Calculated properties

formula; system; functional; remark; interatomic distance between bonded Cl and Ti atoms [Å]; height relative to the topmost heavy atom of the surface before adsorption [Å]
clean anatase-TiO2(101) slab; Cl atom (bonded to Ti) of intact adsorbed TiCl4, adsorbed at an areal density of 0.86/nm²; r2SCAN+rVV10; -; 2.22; 3.4
clean AlN(10-10); "Cl atom (in Cl3Ti; bonded to Ti) of the adsorbed product of the step TiCl4 → TiCl3* + Cl*, adsorbed at an areal density of 1.08/nm²"; r2SCAN+rVV10; the product may have lower forms; 2.24; 3.6